Computed values

PET-OMat, harmonic (on a structure that the potential relaxed and DFT didn't) gives tetragonal Br5MnRb2 (P4/mmm) a lowest optical phonon at Γ (negative if imaginary) by a learned potential of 25 cm⁻¹, a highest phonon at Γ without the LO shift by a learned potential of 239 cm⁻¹, a lowest phonon among the waves that double the cell (negative if imaginary) by a learned potential of 6 cm⁻¹, a most imaginary phonon (negative, or 0 if there is none) by a learned potential of 0 cm⁻¹, a top of the phonon spectrum by a learned potential of 250 cm⁻¹ and a mean phonon frequency by a learned potential of 84 cm⁻¹. r2SCAN predicts that monoclinic AlO4P (C2) has a density of 1.95 g/cm³ and a cohesive energy of 5.90 eV/atom. As measured, AlO4P (phase not stated) has a density of 2618 kg/m³, or 2.618 g/cm³ (single crystal).